DFT results

a Ga dangling bond (backed by three As) near the interface of HfO2 on GaAs(110), 1.0 Å into the GaAs from interface 1, the upper (110) face of GaAs against HfO2, total charge 0, reaction: Ga• + H2O → Ga-OH + H; r2SCAN (remark: one path at one site in one model; the released atom ends up bonded, not free; may include a change elsewhere in the stack; the reactants have a lower arrangement; only H's modes are counted; not checked against measurements); ΔZPE of the forward barrier for H: -0.201 eV; ZPE correction to the forward barrier (D): -0.142 eV; ΔZPE of the reverse barrier with hydrogen: -0.044 eV; zero-point correction to the reverse barrier with deuterium: -0.031 eV; ΔZPE of reaction for H: -0.157 eV; ΔE_ZPE (reaction, D): -0.111 eV
near-interface Ga dangling bond backed by three N, SiO2 on the polar faces of Al0.25Ga0.75N, 0.6 Å into the Al0.25Ga0.75N from interface 1, the metal face, (0001), of Al0.25Ga0.75N against SiO2, total charge 0, reaction: among the atoms of Ga-H + NH3, a step that breaks Ga-H, Ga-O and N-H and forms Al-N, Al-H, Ga-O and H-H; r2SCAN (remark: one path at one site in one model; a more direct path may be much lower; the H2 is bound to the site; only H's modes are counted; not checked against measurements); ΔZPE of the forward barrier for H: -0.128 eV; ZPE correction to the forward barrier (D): -0.091 eV; ΔZPE of the reverse barrier with hydrogen: -0.014 eV; zero-point correction to the reverse barrier with deuterium: -0.010 eV; ΔZPE of reaction for H: -0.114 eV; ΔE_ZPE (reaction, D): -0.081 eV
the reaction Ru(acac)2(CO)2* → Ru(acac)2(CO)* + CO* on Ru/Si-terminated CsCl-type RuSi(110), acac: acetylacetonate; rev-vdW-DF2; zero-point energy contribution to the forward activation barrier: -0.01 eV
a regular O atom near the interface of Al2O3 on As-terminated In0.5Ga0.5As(001), 1.5 Å into the amorphous Al2O3 from interface 1, the upper As-terminated (001) face of In0.5Ga0.5As against Al2O3, total charge +1, reaction: H in a bond of the channel → H on the interface's O; r2SCAN (remark: one path at one site in one model; an end point may not be fully relaxed; more than one step, with one saddle converged; the path dips below its start; the reactants have a lower arrangement; only H's modes are counted; not checked against measurements); ΔZPE of the forward barrier for H: -0.068 eV; ZPE correction to the forward barrier (D): -0.048 eV; ΔZPE of the reverse barrier with hydrogen: -0.174 eV; zero-point correction to the reverse barrier with deuterium: -0.123 eV; ΔZPE of reaction for H: 0.106 eV; ΔE_ZPE (reaction, D): 0.075 eV
V_N near the HfO2/GaN(0001) interface, 1.5 Å into the GaN from interface 1, the Ga face, (0001), of GaN against HfO2, total charge +1, reaction: the N vacancy + H2 → 2 H on its cations; r2SCAN (remark: one path at one site in one model; the start was held apart, and is no minimum; a doubtful saddle; may include a change elsewhere in the stack; no saddle lies above both ends; more than one step, with one saddle converged; the path dips below its end; only H's modes are counted; not checked against measurements); ΔZPE of the forward barrier for H: 0.000 eV; ZPE correction to the forward barrier (D): 0.000 eV; ΔZPE of the reverse barrier with hydrogen: 0.067 eV; zero-point correction to the reverse barrier with deuterium: 0.048 eV; ΔZPE of reaction for H: -0.067 eV; ΔE_ZPE (reaction, D): -0.048 eV
O-vacancy defect near the HfO2(100) (orthorhombic)/SiO2 (amorphous) interface, 1.9 Å into the amorphous SiO2 from interface 1, total charge 0, reaction: Si-Si + H2 → Si-H + H-Si; r2SCAN (remark: one path at one site in one model; may include a change elsewhere in the stack; the products have a lower arrangement; only H's modes are counted; not checked against measurements); ΔZPE of the forward barrier for H: 0.016 eV; ZPE correction to the forward barrier (D): 0.012 eV; ΔZPE of the reverse barrier with hydrogen: -0.114 eV; zero-point correction to the reverse barrier with deuterium: -0.080 eV; ΔZPE of reaction for H: 0.130 eV; ΔE_ZPE (reaction, D): 0.092 eV
Ga dangling bond back-bonded to three N atoms near the Al2O3/Al0.25Ga0.75N(0001) interface, 0.9 Å into the Al0.25Ga0.75N from interface 1, the Ga face, (0001), of Al0.25Ga0.75N against Al2O3, total charge 0, reaction: among the atoms of Ga-F + H2O, a step that breaks Ga-F, O-Al, Al-F and O-H and forms O-H, Al-O and Al-F; r2SCAN (remark: one path at one site in one model; a more direct path may be much lower; the reactants have a lower arrangement; only H's modes are counted; not checked against measurements); ΔZPE of the forward barrier for H: -0.052 eV; ZPE correction to the forward barrier (D): -0.037 eV; ΔZPE of the reverse barrier with hydrogen: -0.022 eV; zero-point correction to the reverse barrier with deuterium: -0.016 eV; ΔZPE of reaction for H: -0.030 eV; ΔE_ZPE (reaction, D): -0.021 eV
a Si dangling bond (backed by three C) near the interface of SiO2 on the polar faces of 4H-SiC (model 3), 0.6 Å into the 4H-SiC from interface 1, the Si face, (0001), of 4H-SiC against SiO2, total charge -1, reaction: Si-H + H in a bond of the channel → bare Si + H2; r2SCAN (remark: one path at one site in one model; the bonds that change differ from those named; only H's modes are counted; the same calculation in HSE06 missed its lab check); ΔZPE of the forward barrier for H: -0.087 eV; ZPE correction to the forward barrier (D): -0.062 eV; ΔZPE of the reverse barrier with hydrogen: 0.046 eV; zero-point correction to the reverse barrier with deuterium: 0.033 eV; ΔZPE of reaction for H: -0.134 eV; ΔE_ZPE (reaction, D): -0.094 eV